Simulation summary

With rVV10, we obtain for a neutral Se vacancy (site 9 of 9) in Pt5SSe9 in P3m1 (60-atom cell) a density of states within about 0.4 eV of the Fermi energy of 0.298 states/eV per atom.

Calculations on hexagonal Zr4SnC2Se in P-6m2 with r2SCAN (remark: doubtful) yield a density of states within about 0.4 eV of the Fermi energy of 0.279 states/eV per atom.

With HSE06, we obtain for a neutral C vacancy (site 2 of 5) in V2Ti2MoC5 in R3m (40-atom cell) (remark: doubtful: the cells may differ in a second way, such as a distortion that only some of them made, so their differences needn't come from the stated change) a density of states within about 0.4 eV of the Fermi energy of 0.288 states/eV per atom.

With r2SCAN, we obtain for the Ge_C defect in cubic Ni3ZnC in Pm-3m (1/8 substitution) a density of states within about 0.4 eV of the Fermi energy of 0.484 states/eV per atom.

Calculations on the neutral Sn_Pd defect (11-fold site) in tetragonal Pd5SnSe in P4/mmm (28-atom host supercell) with r2SCAN+rVV10 yield a density of states within about 0.4 eV of the Fermi energy of 0.490 states/eV per atom.

Calculations on the neutral O_i defect in cubic V6RhCu in Pm-3 (32-atom host supercell) with PBEsol yield a density of states within about 0.4 eV of the Fermi energy of 1.033 states/eV per atom.

Calculations on the neutral Al_i defect in tetragonal YSc2AlC in P4/mmm (30-atom host supercell) with HSE06 yield a density of states within about 0.4 eV of the Fermi energy of 0.246 states/eV per atom.

With HSE06, we obtain for La2Ga2Sn in P4/mbm a density of states within about 0.4 eV of the Fermi energy of 0.418 states/eV per atom.

Calculations on HfTiNi2Si2 in Pmn21 with PBEsol yield a density of states within about 0.4 eV of the Fermi energy of 0.480 states/eV per atom.

With LDA, we obtain for trigonal Ta3MoC2 in P3m1 a density of states within about 0.4 eV of the Fermi energy of 0.344 states/eV per atom.

Calculations on Zn substituting for Cu in ScCu4Sn in F-43m (1 in 16) with PBEsol yield a density of states within about 0.4 eV of the Fermi energy of 0.599 states/eV per atom.

With r2SCAN, we obtain for Pb substituting for Sn in TiSnTaSe6 in P3m1 (1 in 4) a density of states within about 0.4 eV of the Fermi energy of 0.339 states/eV per atom.

With PBEsol, we obtain for orthorhombic LiUFe4P4 in Cmmm a density of states within about 0.4 eV of the Fermi energy of 0.880 states/eV per atom, a ΔH_mix relative to UFe2P2 (I4/mmm) and LiFe2P2 (I4/mmm) of -8.465 meV per atom, a GH of 102.8 GPa, a Hill-averaged Young's modulus of 261.0 GPa, a maximum phonon frequency at Γ (simulation cell) of 480.1 cm^-1 and a Poisson's ratio (Voigt–Reuss–Hill average) of 0.270.

With r2SCAN+SOC, we obtain for the La_Sr defect in tetragonal Sr2PdIn2Sn4 in I4/mmm (1/8 substitution) a density of states within about 0.4 eV of the Fermi energy of 0.466 states/eV per atom.

Calculations on the Ga_Ge defect in hexagonal MnCoGe in P6_3/mmc (1/12 substitution) with r2SCAN yield a density of states within about 0.4 eV of the Fermi energy of 0.478 states/eV per atom, an electron spin polarization in an energy window around EF of -6.80 %, a M_tot per cell of 51.58 μ_B and a largest on-site spin moment of 3.646 μ_B.

Calculations on TaS2 in R-3m with TASK yield a density of states within about 0.4 eV of the Fermi energy of 0.438 states/eV per atom.

With r2SCAN, we obtain for the neutral V_Ra defect in orthorhombic RaMnN3 in Cmcm (30-atom host supercell) a density of states within about 0.4 eV of the Fermi energy of 0.382 states/eV per atom.

With r2SCAN+D3(BJ), we obtain for trigonal ZrTi3Se8 in P-3m1 a density of states within about 0.4 eV of the Fermi energy of 0.243 states/eV per atom and a ΔH_mix relative to TiSe2 (P-3m1) and ZrSe2 (P-3m1) of 16.48 meV per atom.

With v2-sregTM, we obtain for trigonal TaNb3V2C3 in P3m1 a density of states within about 0.4 eV of the Fermi energy of 0.507 states/eV per atom.

With PBEsol, we obtain for the Ga_Al defect (next to 8 Al, 4 Co, 1 Cu and 1 Ru) in tetragonal RuCo3CuAl3 in P4mm (1/12 substitution) a density of states within about 0.4 eV of the Fermi energy of 0.720 states/eV per atom, an electron spin polarization in an energy window around EF of -36.26 %, a M_tot per cell of 12.56 μ_B and a largest on-site spin moment of 1.654 μ_B.

With PBEsol, we obtain for a vanadium-for-chromium substitution in tetragonal CrMn2Ni in P4/mmm (1/8 substitution) (remark: doubtful) a density of states within about 0.4 eV of the Fermi energy of 0.967 states/eV per atom, a M_tot per cell of 34.4 μ_B and a largest on-site spin moment of 2.517 μ_B.

With r2SCAN, we obtain for Ti2InS in R-3m a density of states within about 0.4 eV of the Fermi energy of 0.801 states/eV per atom.

Calculations on hexagonal Sc3Pd2NiSn3 in P-62m with BEEF-vdW yield a density of states within about 0.4 eV of the Fermi energy of 0.420 states/eV per atom.

Calculations on the Zr_Ta defect in tetragonal TaPd in P4/nmm (1/16 substitution) with r2SCAN yield a density of states within about 0.4 eV of the Fermi energy of 0.514 states/eV per atom.

With HSE06, we obtain for the Si_Ga defect (8-fold site) in tetragonal Sr2Pt4PdGa3 in P-4m2 (1/12 substitution) a density of states within about 0.4 eV of the Fermi energy of 0.337 states/eV per atom.

With MS1, we obtain for the Ir_Fe defect (next to 8 Fe) in cubic triiron aluminide in Fm-3m (1/24 substitution) a density of states within about 0.4 eV of the Fermi energy of 0.842 states/eV per atom, an electron spin polarization in an energy window around EF of -46.67 %, a M_tot per cell of 54.82 μ_B and a largest on-site spin moment of 2.526 μ_B.

With r2SCAN+D3(BJ), we obtain for a neutral Ti vacancy (14-fold site) in Ti3GeN in Cmcm (30-atom cell) a density of states within about 0.4 eV of the Fermi energy of 0.519 states/eV per atom.

With PBEsol, we obtain for the neutral Zn_i defect in trigonal Ba2Pt3Zn6 in P31m (33-atom host supercell) a density of states within about 0.4 eV of the Fermi energy of 0.383 states/eV per atom.

With r2SCAN, we obtain for the Hf_Sc defect in trigonal Sc3Pd2In4 in P3 (1/9 substitution) a density of states within about 0.4 eV of the Fermi energy of 0.399 states/eV per atom.

Calculations on the neutral V_Ir defect (10-fold site) in monoclinic Y5Ir3 in Cc (32-atom host supercell) with HSE06 yield a density of states within about 0.4 eV of the Fermi energy of 0.597 states/eV per atom.

With HSE12s, we obtain for the Mg_Zn defect in hexagonal NbIrZn in P-62m (1/9 substitution) a density of states within about 0.4 eV of the Fermi energy of 0.607 states/eV per atom.

Calculations on the Cs_Ba defect (site 2 of 3) in tetragonal Ba3LaTi4O12 in P4/mmm (1/6 substitution) with PBEsol (remark: doubtful: this method may have relaxed the cell to another structure than the given one) yield a density of states within about 0.4 eV of the Fermi energy of 0.159 states/eV per atom.